DFT results

Task: estimate the rigid-ion Morse (force field) result for rhombohedral Si3GeO8 (R-3).
Answer: single-crystal elastic constant C11 269.4 GPa, single-crystal elastic constant C12 402.1 GPa, single-crystal elastic constant C13 271.4 GPa, single-crystal elastic constant C33 425.5 GPa and single-crystal elastic constant C44 -25.34 GPa

Q: What does GGA-PBEsol give for cubic BaZrO3 (Pm-3m) (remark: doubtful: two programs disagree under PBEsol)?
A: The single-crystal elastic constant C11 is 325.8 GPa, the Hill-averaged Poisson ratio is 0.250 and the longitudinal sound velocity v_l (polycrystalline) is 6.849 km s⁻¹.
When it is measured, the Poisson's ratio is 0.31.

Task: estimate the WC result for cubic RuCu2 (Fm-3m).
Answer: single-crystal elastic constant C11 135.3 GPa, single-crystal elastic constant C12 143.0 GPa, single-crystal elastic constant C44 -25.33 GPa and highest spin magnetic moment among all atomic sites 1.242 μ_B

Task: estimate the MACE-MPA-0 (machine-learned potential) result for Ti (Im-3m).
Answer: single-crystal elastic constant C11 71.15 GPa, single-crystal elastic constant C12 94.92 GPa and single-crystal elastic constant C44 31.87 GPa

Q: What does EAM (force field) give for trigonal Cu3Co2Ni (P-3m1)?
A: The single-crystal elastic constant C11 is 202.4 GPa, the single-crystal elastic constant C12 is 83.35 GPa, the single-crystal elastic constant C13 is 47.71 GPa, the single-crystal elastic constant C33 is 239.2 GPa and the single-crystal elastic constant C44 is 24.29 GPa.

Q: What does vdW-DF2 give for trigonal SnPI (P3m1) (remark: doubtful: the cell is unstable against strain in DFT)?
A: The single-crystal elastic constant C11 is 26.81 GPa, the single-crystal elastic constant C12 is 48.48 GPa, the single-crystal elastic constant C13 is 16.96 GPa, the single-crystal elastic constant C33 is 26.88 GPa and the single-crystal elastic constant C44 is -42.65 GPa.

Q: What does GGA-PBEsol give for rhombohedral KNbSe3 (R3m) (remark: doubtful: the cell is unstable against strain in DFT)?
A: The single-crystal elastic constant C11 is 66.31 GPa, the single-crystal elastic constant C12 is 50.17 GPa, the single-crystal elastic constant C13 is 31.86 GPa, the single-crystal elastic constant C33 is 63.96 GPa and the single-crystal elastic constant C44 is -36.75 GPa.

Q: What does GFN1-xTB (tight binding) give for fcc platinum?
A: The single-crystal elastic constant C11 is 197.7 GPa, the single-crystal elastic constant C12 is 192.5 GPa and the single-crystal elastic constant C44 is -33.35 GPa.
In experiments on it, the C11 is 358 GPa (fcc), the C12 is 250.7 GPa (cubic, single crystal) and the C44 is 76.5 GPa (fcc).

Task: estimate the MACE-MPA-0 (machine-learned potential) result for Cr2HfCN2 (I4/mmm) (remark: not the ground state).
Answer: single-crystal elastic constant C11 315.4 GPa, single-crystal elastic constant C12 133.1 GPa, single-crystal elastic constant C13 109.8 GPa, single-crystal elastic constant C33 349.5 GPa and single-crystal elastic constant C44 -64.14 GPa

Task: estimate the PET-OMat-S (machine-learned potential) result for cubic WRh (Pm-3m) (remark: doubtful: the cell is unstable against strain in DFT).
Answer: single-crystal elastic constant C11 -30.14 GPa, single-crystal elastic constant C12 381.5 GPa and single-crystal elastic constant C44 43.28 GPa

Task: estimate the PET-OMAD-S (machine-learned potential) result for rock-salt silver fluoride (Fm-3m).
Answer: single-crystal elastic constant C11 90.82 GPa, single-crystal elastic constant C12 64.61 GPa and single-crystal elastic constant C44 -4.92 GPa

Q: What does GGA-PBE give for cubic Al2Pb (Fm-3m) (remark: doubtful: the cell is unstable against strain in DFT)?
A: The single-crystal elastic constant C11 is 25.77 GPa, the single-crystal elastic constant C12 is 42.42 GPa and the single-crystal elastic constant C44 is -7.90 GPa.

Task: estimate the GGA-PBE result for rock-salt tin telluride (Fm-3m).
Answer: single-crystal elastic constant C11 119.0 GPa
Experiment gives SnTe (Fm-3m) a C11 of 109.3 GPa (298 K).

Task: estimate the rigid-ion Morse (force field) result for trigonal CaZn5O6 (P3m1) (remark: doubtful: the cell is unstable against strain in DFT).
Answer: single-crystal elastic constant C11 166.3 GPa, single-crystal elastic constant C12 103.8 GPa, single-crystal elastic constant C13 101.3 GPa, single-crystal elastic constant C33 202.4 GPa and single-crystal elastic constant C44 -14.05 GPa

Q: What does r²SCAN give for TiO2 (P42/nmc) (remark: doubtful: the cell is unstable against strain in DFT)?
A: The single-crystal elastic constant C11 is 275.8 GPa, the single-crystal elastic constant C12 is 363.7 GPa, the single-crystal elastic constant C13 is 66.06 GPa, the single-crystal elastic constant C33 is 171.9 GPa and the single-crystal elastic constant C44 is -144.2 GPa.

Q: What does MACE-MPA-0 (machine-learned potential) give for tetragonal Mn2HF (P-4m2) (remark: doubtful: it relaxed to a cell whose proportions differ from the given one's by over 8%)?
A: The single-crystal elastic constant C11 is 40.40 GPa, the single-crystal elastic constant C12 is 17.68 GPa, the single-crystal elastic constant C13 is 31.11 GPa, the single-crystal elastic constant C33 is 121.8 GPa and the single-crystal elastic constant C44 is -135.3 GPa.

Task: estimate the MACE-MPA-0 (machine-learned potential) result for SnZnO2 (R3m).
Answer: single-crystal elastic constant C11 125.4 GPa, single-crystal elastic constant C12 74.22 GPa, single-crystal elastic constant C13 7.05 GPa, single-crystal elastic constant C33 14.41 GPa and single-crystal elastic constant C44 -13.34 GPa

Task: estimate the PET-OMat-S+D3(BJ) (machine-learned potential) result for cubic silver sulfide (Ag2S) (Fm-3m).
Answer: single-crystal elastic constant C11 94.63 GPa, single-crystal elastic constant C12 96.86 GPa and single-crystal elastic constant C44 1.89 GPa

Q: What does PET-MAD-S 1.6 (machine-learned potential) give for rhombohedral CuBiTe2 (R3m)?
A: The single-crystal elastic constant C11 is 33.58 GPa, the single-crystal elastic constant C12 is 45.33 GPa, the single-crystal elastic constant C13 is 33.79 GPa, the single-crystal elastic constant C33 is 65.38 GPa and the single-crystal elastic constant C44 is -68.58 GPa.

Q: What does GGA-PBEsol give for hexagonal Re2Si (P63/mmc) (remark: doubtful: the cell is unstable against strain in DFT)?
A: The single-crystal elastic constant C11 is -1823 GPa, the single-crystal elastic constant C12 is 2509 GPa, the single-crystal elastic constant C13 is 202.7 GPa, the single-crystal elastic constant C33 is 590.9 GPa and the single-crystal elastic constant C44 is -30.37 GPa.

Q: What does PET-OMat-S (machine-learned potential) give for tetragonal Ru2CoNi (P4/mmm) (remark: doubtful: the cell is unstable against strain in DFT)?
A: The single-crystal elastic constant C11 is 186.3 GPa, the single-crystal elastic constant C12 is 281.0 GPa, the single-crystal elastic constant C13 is 222.8 GPa, the single-crystal elastic constant C33 is 312.9 GPa and the single-crystal elastic constant C44 is 155.7 GPa.

Q: What does MACE-MPA-0 (machine-learned potential) give for tetragonal MnFePtNi (P4mm)?
A: The single-crystal elastic constant C11 is 152.2 GPa, the single-crystal elastic constant C12 is 211.2 GPa, the single-crystal elastic constant C13 is 157.9 GPa, the single-crystal elastic constant C33 is 190.1 GPa and the single-crystal elastic constant C44 is 95.93 GPa.

Task: estimate the CHGNet 0.3.0 (machine-learned potential) result for cubic ZnCd (Pm-3m) (at 1 GPa).
Answer: single-crystal elastic constant C11 79.47 GPa, single-crystal elastic constant C12 79.37 GPa and single-crystal elastic constant C44 0.87 GPa

Task: estimate the GGA-PBE result for trigonal In2BAsSb2 (P3m1) (remark: doubtful).
Answer: single-crystal elastic constant C11 56.45 GPa, single-crystal elastic constant C12 50.95 GPa, single-crystal elastic constant C13 31.16 GPa, single-crystal elastic constant C33 106.5 GPa, single-crystal elastic constant C44 21.25 GPa and G_VRH 13.87 GPa